Computed values

When dissociative electron attachment to gas-phase AgCl(CO) giving Ag(CO)⁻ (a weakly bound complex of fragments) + Cl is calculated with r2SCAN-D4//ωB97X-D3(BJ) (remark: not checked against measurements), the thermodynamic threshold energy at 0 K is 3.24 eV.
When Ru substituting for Al at the (211) twin boundary in θ-CuAl2 (substituting for Al 1.7 Å from the boundary plane, one solute atom per 0.74 nm²) is calculated with r2SCAN meta-GGA (remark: not checked against measurements), the solute segregation energy, referenced to a substitutional site in bulk CuAl2 (negative values favour segregation) is -0.52 eV.
We ran r2SCAN+rVV10 on a Cl atom (bonded to Ir of the surface) of adsorbed atomic Cl on Ir(111), with a quarter layer of O in fcc hollows (2×2) (coverage 0.98 per nm²) and found that its interatomic distance of the Cl-Ir bond (adsorbate to substrate) is 2.29 Å and its height relative to the topmost heavy atom of the surface before adsorption is 1.1 Å.
We ran RPBE on a single Ru adatom on Co(0001) with Mg in a quarter of its top layer (remark: not checked against measurements; the added element's arrangement is assumed) and found that its lowest-barrier direction's hop activation energy is 1.216 eV and its activation barrier for atomic exchange between the adatom and the surface layer is 1.339 eV.
We ran transition-state theory on ωB97M-V//r2SCAN+rVV10 on the reaction Mo(PhEt)2 → Mo(PhEt)* + PhEt (Mo(PhEt)2 = bis(ethylbenzene)molybdenum) on methylated amorphous SiO2 with 2.8 × 10¹⁴ Si-CH3/cm² and 1.4 × 10¹⁴ OH/cm² (SiOCH model) (1.45 nm² slab cell, gas phase at 10 Pa) (remark: r2SCAN+rVV10 missed its lab check on sticking probabilities; a higher saddle may lie on the way; a lower path may exist; an approximate top, which may be no true saddle; one patch of a glass that a learned potential made; the saddle covers only part of the step; the saddle may be that of another motion; the slab may have a lower form; with estimated vibrations) and found that its log10 k_fwd (k_fwd in s⁻¹, adsorbed reactant) at 250 °C is -9.2.
When Si on Hf's site next to W on Hf's site in monoclinic HfO2 (P21/c) (charge +2, C1 symmetry) is calculated with r2SCAN meta-GGA, the average distance between the defect Si atom and 3 neighboring O atoms is 1.661 Å and the net μ_spin is 0 Bohr magnetons.
When SiGe (F-43m) with Pb replacing 3.12% of the Ge atoms (7.3×10²⁰ cm⁻³) (ordered alloy, periodic dopants in charge state q = 0, undoped lattice parameters from r2SCAN, w/o SOC) is calculated with HSE06 on r2SCAN geometries (remark: this method missed its lab check), the theoretical doping-induced band gap change between the host-like band edges is -0.050 eV.
When an In atom (neighbours O at 2.08, 2.09, 2.16, 2.18 and 2.25 Å; nearest metal Ga at 3.18 Å; 4.52 Å from the defect) at an O vacancy (charge +1; the missing O was bonded to 1 In, 2 Ga and 1 Zn; nearest metals Ga at 1.8 Å, In at 1.9 Å, Ga at 2.5 Å, Zn at 2.6 Å and Ga at 3.8 Å) in amorphous indium gallium zinc oxide with an atomic ratio of In:Ga:Zn = 1:2:1 is calculated with LAK on r2SCAN geometries (remark: a learned potential made the glass; this form is never the stable one in HSE06), the s contribution to the local spin moment in the PAW sphere is 0.003 electrons, the p contribution to the atom's net spin in its projector augmented-wave (PAW) sphere is 0.001 electrons and the on-site d spin population (PAW sphere) is 0.000 electrons.
We ran transition-state theory on optB88-vdW//r2SCAN+rVV10 (no better than guessing on published processes) on the initial uptake of (cyclopentadienyl)tris(dimethylamido)hafnium after the inhibitor 1,3-dimethylimidazol-2-ylidene (100 Pa; a full layer wherever it stays) on clean Cu(111) vs. amorphous SiO2 with 4.1 OH/nm² (precursor partial pressure 10 Pa) (remark: r2SCAN+rVV10 missed its lab check on sticking probabilities; first steps on ideal surfaces, not a film's selectivity; one patch of a glass that a learned potential made; the slab has a lower form; this approach missed its lab check on selectivity; uptake on Cu(111) is rough; uptake on SiO2 may be too high) and found that its log10 of the uptake selectivity for Cu(111) over SiO2 (ratio of rates) at 250 °C is -15.4 and its log10 of the uptake selectivity for Cu(111) over SiO2 (ratio of rates) at 350 °C is -13.9.
When the reaction C2F5I(g) + e⁻ → CF2I⁺(g) + CF3(g) + 2e⁻ (parent molecule: pentafluoroiodoethane) is calculated with B2GP-PLYP-D3(BJ)//ωB97X-D3(BJ) (remark: this method's mean absolute error is over its lab check's limit), the thermodynamic threshold energy at 0 K is 11.82 eV.
We ran r2SCAN meta-GGA on an O atom (bonded to 2 In and 1 Ga at 1.85 to 2.06 Å) in amorphous indium gallium zinc oxide with an atomic ratio of In:Ga:Zn = 3:1:2 (defect-free, melt-quenched sample 5) (remark: such values missed their lab check; a learned potential made the glass) and found that its electric quadrupole coupling constant C_Q of the O-17 nucleus is 5.91 MHz and its asymmetry parameter of the nuclear quadrupole interaction is 0.12.
When polar orthorhombic (Pca21) Hf0.5Zr0.5O2 with Dy on 18.8% of the cation sites and compensating vacancies on 4.69% of the O sites (cell and ions relaxed to zero stress, single Hf13Zr13Dy6O61 SQS cell, single-domain state, 1 along the long axis, 3 along P measured from the fluorite phase) is calculated with r2SCAN meta-GGA (remark: not checked against measurements; the polar phase is strongly distorted; a more distorted form of the stress-free polar phase is lower), the stiffness tensor element c11 is 314 GPa, the stiffness tensor element c22 is 375 GPa, the stiffness tensor element c33 is 366 GPa, the stiffness tensor element c23 is 130 GPa, the stiffness tensor element c13 is 100 GPa and the stiffness tensor element c12 is 130 GPa.
When a vacancy–H defect pair (Vac_{Si}–H_{i}) in zincblende SiGe (ordered alloy phase, net charge -2, electron spin 1/2, defect symmetry ≈ Cs) is calculated with r2SCAN on HSE06 geometries, the combined contribution of all germanium atoms to the net spin magnetisation is 0.59 electrons, the combined contribution of all hydrogen atoms to the net spin magnetisation is 0.03 electrons and the combined contribution of all silicon atoms to the net spin magnetisation is 0.38 electrons.
We ran ωB97M-V//ωB97X-D3(BJ) on the gas-phase dissociative electron attachment e⁻ + CuCp(PF3) → CuCp⁻ + PF3 (remark: not checked against measurements; a structure keeps a stray imaginary mode) and found that its thermodynamic threshold energy at 0 K is 1.00 eV.
When the gas-phase dissociation InMe(OMe) → In(OMe) + CH3 is calculated with CCSD(T)//ωB97X-D3(BJ) (remark: not checked against measurements), the ΔE_diss(0 K) is 0.59 eV.
When an O atom (neighbours Ga at 1.81 Å (which has 4 O), Ga at 1.89 Å (4 O), In at 2.18 Å (6 O); 2.69 Å from the defect) at an O vacancy (charge +1; the missing O was bonded to 2 Ga and 1 Zn; nearest metals Ga at 1.8 Å, Ga at 1.8 Å, Zn at 2.2 Å, Ga at 3.2 Å and In at 3.4 Å) in InGaZnO4 (amorphous, low density, 5.24 g/cm³) is calculated with LAK on r2SCAN geometries (remark: not checked against measurements; a learned potential made the glass; this form is never the stable one in HSE06), the Fermi contact coupling A_iso of ¹⁷O is -54.2 MHz, the smallest-magnitude principal component of the oxygen-17 hyperfine interaction is -42.3 MHz, the ¹⁷O hyperfine principal value (intermediate in magnitude) is -42.8 MHz and the ¹⁷O hyperfine tensor eigenvalue of greatest magnitude is -77.5 MHz.
When perovskite (SrTiO3)_8 containing 4 substitutional Ca at Sr positions (one quasi-random cell, (110) film at -2% biaxial strain, space group Pm) is calculated with DFT (PBEsol) (remark: not checked against measurements; for one orientation of the dopants), the mean in-plane stress σ∥ (tension positive) is -6.6 GPa.
We ran r2SCAN-D4//ωB97X-D3(BJ) on the gas-phase ion-pair formation e⁻ + Si(vinyl)Cl2 → Si(vinyl)Cl⁺ + Cl⁻ + e⁻ (remark: not checked against measurements) and found that its thermodynamic threshold energy at 0 K is 8.22 eV.
We ran r2SCAN-D4//ωB97X-D3(BJ) on the gas-phase dissociation OsI3 → OsI2 + I (remark: not checked against measurements) and found that its ΔE_diss(0 K) is 2.48 eV.
When antipolar o-HfO2 (Pbca) with C substituted at 12.5% of the cation sites (fully relaxed Hf28C4O64 supercell, one special quasi-random structure) is calculated with DFT-LDA (remark: not checked against measurements), the min(apc, bpc, cpc) is 4.982 Å, the intermediate axis length of the pseudocubic unit cell is 5.013 Å and the length of the longest pseudocubic cell edge is 5.175 Å.
We ran DFT-LDA on In-doped AlN in the planar-constrained layered hexagonal phase (25% overall cation substitution, dopants only in every other (0001) plane) (Al36In12N48 supercell, zero stress) (remark: not checked against measurements) and found that its a-axis length is 3.387 Å and its unit-cell dimension along the c axis is 4.377 Å.
When SnH2I2 → SnH2I + I (gas phase) is calculated with ωB97M-V//ωB97X-D3(BJ) (remark: not checked against measurements), the ΔE_diss(0 K) is 2.57 eV.
We ran PBEsol on HSE06 geometries on Sb on Zn's site in wurtzite ZnO (P63mc) (charge +2, spin 1/2, about C3v symmetry, nucleus: Zn with 4 O at 1.93 to 2.11 Å, 3.31 Å from the atom with the most spin, mean of 3 alike) (remark: this charge is never the stable one) and found that its CQ(⁶⁷Zn) is 25.4 MHz and its Voronoi spin population of the atom is 0.004 electrons.
When the gas-phase reaction IrCl3 → IrCl2 + Cl is calculated with a collision-limit estimate on CCSD(T)//PBE0-D3(BJ) (remark: not checked against measurements; spin-orbit coupling is treated only roughly; the program warned about an electronic state), the log10 k∞ (s⁻¹), upper bound, 200 °C is -8.2, the log10 k∞ (s⁻¹), upper bound, 300 °C is -4.1 and the log10 k∞ (s⁻¹), upper bound, 400 °C is -1.3.
We ran DFT (PBEsol) on the Σ5 (001) twist grain boundary in bcc W (remark: not checked against measurements) and found that its work of separation of the interface is 5.84 J m⁻².
When the gas-phase reaction Ga(NEt2)3 → Ga(NEt2)2 + NEt2 is calculated with a collision-limit estimate on ωB97M-V//PBE0-D3(BJ) (remark: not checked against measurements), the log10 k∞ (s⁻¹), upper bound, 200 °C is -13.3, the log10 k∞ (s⁻¹), upper bound, 300 °C is -7.4 and the log10 k∞ (s⁻¹), upper bound, 400 °C is -3.2.
We ran RPBE//r2SCAN+rVV10 on the reaction BH3(g) → BH2* + H* (dissociative adsorption; BH2 goes to the Ge rest atom and H to the Ge adatom) at an adatom and the nearest rest atom (bare Ge and bare Ge) on clean Ge(111)-(2×2) with adatoms (1.66 nm² surface cell) (remark: r2SCAN+rVV10 missed its lab check on barriers; other bonds change too) and found that its activation barrier relative to the adsorbed state is 1.15 eV, its TS energy vs. separated reactants is 0.29 eV and its ΔE‡_rev is 0.37 eV.
We ran scalar-relativistic Hartree-Fock on a neutral P atom interacting with a neutral Tl atom in vacuum (lowest electronic state found, relative to the separated-atom limit) (remark: not checked against measurements; lacks spin-orbit coupling, which matters here) and found that its energy relative to the separated atoms at R = 1 Å is 143.3 eV, its energy relative to the separated atoms at R = 1.1 Å is 92.50 eV, its energy relative to the separated atoms at R = 1.2 Å is 60.96 eV, its energy relative to the separated atoms at R = 1.3 Å is 40.75 eV, its energy relative to the separated atoms at R = 1.4 Å is 27.42 eV and its energy relative to the separated atoms at R = 1.5 Å is 18.51 eV.
We ran r2SCAN with semicore states on an O atom (bonded to 1 In and 2 Ga at 1.83 to 2.14 Å) in amorphous InGaO_x (In/Ga = 1/5) (defect-free, melt-quenched sample 2) (remark: such values missed their lab check; a learned potential made the glass) and found that its electric quadrupole coupling constant C_Q of the O-17 nucleus is 5.66 MHz.
When a parallel bilayer of SnS2 sliding from AbC AbC to AbC BcA stacking (stacking sequence read from the bottom up, capital letters denote anions) is calculated with optB86b-vdW (remark: not checked against measurements; sensitive to the choice of valence shells), the interlayer binding energy (in AbC AbC stacking) is 20.09 meV/Å², the sliding barrier (out of AbC AbC stacking) is 25.20 meV per unit cell, the sliding barrier per area (out of AbC AbC stacking) is 2.161 meV/Å², the sliding barrier (out of AbC BcA stacking) is 10.19 meV per unit cell and the peak interlayer shear stress (out of AbC AbC stacking) is 455 MPa.
We ran optB88-vdW//PBE0-D3(BJ) on the gas-phase reaction Al(C2H5)2(hfac) → Al(C2H5)(hfac) + C2H5 (hfac: hexafluoroacetylacetonate) (remark: not checked against measurements) and found that its 298 K enthalpy of reaction is 228.1 kJ/mol.
When Ru on Al's site in CuAl (C2/m) (the 4i Al site whose nearest neighbor is Cu at 2.50 Å, cell with β = 125°) is calculated with PBEsol + defect scattering theory (remark: not checked against measurements), the Δρ0,avg/c in the dilute limit is 30.0 μΩ cm per at.%.